First-principles data

Calculations on AlN in P-6m2 with LDA yield an energy relative to the wurtzite structure of 782.3 meV/atom.